Computed values

compound; symmetry; case; theory; mean outward shift of the defect site's first shell of neighbours [Å]; largest shift of a host atom [Å]
NiMoSrP₂; I4̄m2, tetragonal; neutral P vacancy, 25-atom cell; r2SCAN; -0.065; 0.290
Bi₂GaZr₆; P6̄2m, hexagonal; neutral Bi vacancy, 27-atom cell; r2SCAN; -0.038; 0.168
TiZr₄HfN₆; Pm, monoclinic; neutral N vacancy (next to 2 Hf, 1 Ti and 3 Zr), 24-atom cell; r2SCAN; 0.040; 0.097
TaHf₂S₂Se₄; P3m1, trigonal; neutral Ta-on-Hf antisite defect (next to 3 S and 3 Se), 36-atom cell; r2SCAN+D3(BJ); -0.046; 0.067